First-principles data

[PBE0] Td-WTe2: volume per atom = 28.7 Å³/atom